DFT results

Crystal & Symmetry & Theory & Calculated onset energy in excess of the band gap E_g [eV] & Direct absorption onset at α = 10 μm⁻¹ [eV] & α_dir(589 nm) [per μm] & Photovoltaic efficiency limit of a 0.5 μm film from direct optical transitions [%] \\
\hline
Cs₂Pd₃Po₄ & #69 & r2SCAN+rVV10 shifted to the HSE06 gap & 0.22 & 1.48 & 46 & 18.0 \\